| compound | space group | theory | result |
|---|---|---|---|
| LiInNpBr6 | P-31c | r2SCAN+rVV10 | density of states effective mass for electrons 12 m0; conduction band effective density of states Nc at 300 K 1e+21 cm^-3; spacing of the two lowest conduction bands in the spin channel of the CBM 0.00 eV; effective mass of a hole (m*h) 1.3 m0; density-of-states mass md* for holes 1.2 m0; Nv at 300 K 3.2e+19 cm^-3 |
| CaZnSi2N4 | I-4 | DFT (r2SCAN) | density of states effective mass for electrons 0.36 m0; conduction band effective density of states Nc at 300 K 5.3e+18 cm^-3; CB1–CB2 separation 0.75 eV; effective mass of a hole (m*h) 3.7 m0; density-of-states mass md* for holes 6.4 m0; Nv at 300 K 4.1e+20 cm^-3 |